Simulation summary

Calculations on Ni5PtCoFe3 in No. 6 with MACE-MPA-0 (machine-learned potential) yield an incompressibility of 201 GPa.
Calculations on Ni12Pt2Si7 in No. 174 with SevenNet-l3i5 (machine-learned potential) yield an incompressibility of 207 GPa.
Calculations on Au2PdMg8 in No. 71 with DFT-PBEsol yield an incompressibility of 64 GPa.
Calculations on Co2La2B3C in No. 1 with MACE-MPA-0 (machine-learned potential) yield an incompressibility of 137 GPa.
Calculations on Ni6HfGe6 in No. 191 with PET-OMat-S (machine-learned potential) yield an incompressibility of 145 GPa.
Calculations on Os2SrO6 in No. 162 with DFT-PBEsol yield an incompressibility of 100 GPa.
With rVV10, we obtain for ReWS4 in No. 59 an incompressibility of 52 GPa.
Calculations on InPdCa4 in No. 15 with DFT-PBEsol yield an incompressibility of 31 GPa.